Computed values

formula & theory & shortest bond from adsorbate Si to surface W [Å] & Si-Br bond length within the adsorbate [Å] \\
\hline
SiBr adsorbate on W(110) & rev-vdW-DF2 & 2.46 & 2.24 \\